DFT results

| crystal | case | functional | remark | ΔEB(Ga 1s, initial state) with respect to the pristine-film Ga average [eV] | defect-induced initial-state shift in the Ga 1s binding energy of the same atom [eV] |
|---|---|---|---|---|---|
| InGaZnO₄ (amorphous) | Ga atom (bonded to 4 O; 3.69 Å from the defect) at an O vacancy (charge 0; the missing O was bonded to 1 In and 3 Zn; nearest metals Zn at 1.7 Å, Zn at 1.9 Å, In at 2.0 Å, Zn at 2.5 Å and Ga at 3.5 Å) | DFT (r2SCAN) | not checked against measurements; a learned potential made the glass; it may ionize in a larger cell; with the core hole its sign may differ | -0.04 | -0.01 |